{"compound": "Pt4Ti3", "space_group": "I4/mmm, #139", "method": "GGA-PBEsol", "volume [Å³/atom]": 16}
{"compound": "Cu7Zn", "space_group": "Fm-3m, #225", "method": "GGA-PBEsol", "volume [Å³/atom]": 12}
{"compound": "Cu3Ag3P2S8", "space_group": "P1, #1", "method": "GGA-PBEsol", "volume [Å³/atom]": 19}
{"compound": "PtIr", "space_group": "R-3m, #166", "method": "PET-OMAD-S (machine-learned potential)", "volume [Å³/atom]": 15}